Calculated properties

With r2SCAN+SOC, we obtain for Ag1 Pt6 Sc1 [P4/mmm] (biaxially strained by +1.6% in the (001) plane, cell otherwise fixed) a DOS within ~0.2 eV of E_F of 0.971 states/eV per atom, an energy difference ΔE with respect to the unstrained lattice of 11.28 meV per atom and an average in-plane stress (σ_xx + σ_yy)/2 (tensile > 0) of 6.867 GPa.
Calculations on B4 V3 [Immm] (-1.5% uniaxial deformation along [001]) with EV93 yield a DOS within ~0.2 eV of E_F of 0.406 states/eV per atom.
Calculations on C2 Se1 Ti4 Zr1 [P-6m2] with DFT-r2SCAN yield a DOS within ~0.2 eV of E_F of 0.377 states/eV per atom.
Calculations on Ag3 Pt6 Rh1 [P3m1] with DFT-r2SCAN yield a DOS within ~0.2 eV of E_F of 0.884 states/eV per atom, a spin polarisation near the Fermi level of -8.82 % and a highest spin magnetic moment among all atomic sites of 1.352 μB.
Calculations on TiOCl [Pmmn] (-1.5% uniaxial strain along [010]) with r2SCAN+rVV10 (remark: doubtful: the average over energy may be far from the value at the Fermi level itself, and can even change the other way) yield a DOS within ~0.2 eV of E_F of 0.504 states/eV per atom.
With DFT-PBEsol, we obtain for Al2 Co3 Ir2 Pt1 [Pmmm] ((001) biaxial strain, ε = +1%) a DOS within ~0.2 eV of E_F of 1.210 states/eV per atom, a spin polarisation near the Fermi level of -28.17 %, a highest spin magnetic moment among all atomic sites of 1.591 μB, an energy difference ΔE with respect to the unstrained lattice of 1.850 meV per atom and an average in-plane stress (σ_xx + σ_yy)/2 (tensile > 0) of 2.247 GPa.
Calculations on CaCo2Sn2 [I4/mmm] with DFT-HSE06 yield a DOS within ~0.2 eV of E_F of 0.251 states/eV per atom, a Voigt–Reuss–Hill shear modulus of 44.38 GPa, a Hill-averaged Young's modulus of 113.6 GPa, a single-crystal elastic constant C11 of 155.4 GPa, a single-crystal elastic constant C12 of 41.96 GPa and a single-crystal elastic constant C13 of 58.47 GPa.
Calculations on IrSnS4 [P2/m] with HSE06+D3(BJ) yield a DOS within ~0.2 eV of E_F of 0.251 states/eV per atom, a Voigt–Reuss–Hill shear modulus of 46.93 GPa, a Hill-averaged Young's modulus of 117.3 GPa and a VRH Poisson's ratio of 0.250.
Calculations on MgSc2N [P63/mmc] (+3% biaxial strain in the (0001) plane, other dimensions held) with DFT-r2SCAN yield a DOS within ~0.2 eV of E_F of 0.960 states/eV per atom, an energy difference ΔE with respect to the unstrained lattice of 21.64 meV per atom and an average in-plane stress (σ_xx + σ_yy)/2 (tensile > 0) of 6.240 GPa.
With MVS, we obtain for S1 Sn3 [Pmm2] ((001) biaxial strain, ε = +2%) (remark: doubtful: the k-mesh, or the interpolation on it, may be too coarse) a DOS within ~0.2 eV of E_F of 0.319 states/eV per atom and a mean Fermi velocity ⟨v_F⟩ of 8.242 10⁵ m/s.
Calculations on Mo1 Pt1 S6 V1 [Cm] (pressure: 4 GPa) with rev-vdW-DF2 yield a DOS within ~0.2 eV of E_F of 0.315 states/eV per atom.
Calculations on C6 Ge3 Sn1 [Imm2] with MS0 yield a DOS within ~0.2 eV of E_F of 0.128 states/eV per atom.
With mBEEF, we obtain for Co3 Ge2 Nb3 Si1 [P-62m] a DOS within ~0.2 eV of E_F of 0.587 states/eV per atom, a spin polarisation near the Fermi level of 18.44 % and a highest spin magnetic moment among all atomic sites of 0.579 μB.
With DFT-PBEsol, we obtain for Ir1 Ni1 Sn2 Sr1 [P4/nmm] a DOS within ~0.2 eV of E_F of 0.615 states/eV per atom.
Calculations on Mg1 P2 Sn2 [R-3m] with OFR2 yield a DOS within ~0.2 eV of E_F of 0.260 states/eV per atom.
With DFT-PBEsol, we obtain for In2B2As3Sb [Fmm2] (at 2 GPa) (remark: doubtful: it relaxed to a cell whose proportions differ from the given one's by over 8%) a DOS within ~0.2 eV of E_F of 0.351 states/eV per atom.